Crystal & Symmetry & Theory & Result \\
\hline
Cs3Ag3As2 & R-3m & r²SCAN+rVV10 & theoretical density 5.63 g/cm^3; formation energy with respect to competing phases -42 meV/atom; energy of cohesion 2.69 eV atom⁻¹ \\
LaAuSb2 & P4/nmm & r²SCAN+rVV10 & theoretical density 9.23 g/cm^3; energy of cohesion 4.28 eV atom⁻¹; density of states at the Fermi level 0.245 per eV per atom \\
WBO4 & I4_1/amd & r²SCAN & theoretical density 8.09 g/cm^3; formation energy with respect to competing phases 108 meV/atom; energy of cohesion 6.49 eV atom⁻¹ \\
Sr2IrO5 & Pna2_1 & r²SCAN & theoretical density 6.83 g/cm^3; formation energy with respect to competing phases 1 meV/atom; energy of cohesion 5.18 eV atom⁻¹ \\
Sr2YBiSe5 & Cmc2_1 & r²SCAN & theoretical density 5.40 g/cm^3; formation energy with respect to competing phases 36 meV/atom; energy of cohesion 4.28 eV atom⁻¹ \\
ZnGa2TiO6 & Cm & r²SCAN & theoretical density 5.47 g/cm^3; formation energy with respect to competing phases 39 meV/atom; energy of cohesion 5.26 eV atom⁻¹ \\
Zn3O2 & I-4m2 & r²SCAN & theoretical density 6.09 g/cm^3; energy of cohesion 3.30 eV atom⁻¹; density of states at the Fermi level 0.056 per eV per atom \\
In2B3 & Fm-3 & r²SCAN & theoretical density 4.74 g/cm^3; formation energy with respect to competing phases 408 meV/atom; energy of cohesion 4.27 eV atom⁻¹; density of states at the Fermi level 0.14 per eV per atom \\
CoNi3Si2 & P21/m & r²SCAN & theoretical density 7.64 g/cm^3; formation energy with respect to competing phases 1 meV/atom; energy of cohesion 5.15 eV atom⁻¹; density of states at the Fermi level 0.35 per eV per atom \\
CuV8O20 & P2/m & r²SCAN & theoretical density 3.66 g/cm^3; formation energy with respect to competing phases 31 meV/atom; energy of cohesion 5.76 eV atom⁻¹; density of states at the Fermi level 0.23 per eV per atom \\
ScGeO2(BO3) & P2_1/c & r²SCAN & theoretical density 4.46 g/cm^3; formation energy with respect to competing phases 29 meV/atom \\
CrNCl & Pmmn & r²SCAN+rVV10 & theoretical density 3.60 g/cm^3; formation energy with respect to competing phases 248 meV/atom; energy of cohesion 4.16 eV atom⁻¹; density of states at the Fermi level 0.32 per eV per atom \\